| formula | case | functional | density of states within about 0.2 eV of the Fermi energy [states/eV per atom] |
|---|---|---|---|
| WMoGe2 | (11-20)-oriented film, ca. 10 Å thick, outermost germanium exchanged for silicon | PBEsol | 0.606 |